Al8N4AsP3 (No. 8) / r2SCAN / energy of mixing ΔE_mix (reference states: Al2NP and Al2NAs, both in space group Pmn21): 2.373 meV atom⁻¹
Al4N2AsP (No. 9) / HSE06 (remark: doubtful: it includes the strain energy of another functional's geometry) / energy of mixing ΔE_mix (reference states: Al2NP and Al2NAs, both in space group Pmn21): 3.263 meV atom⁻¹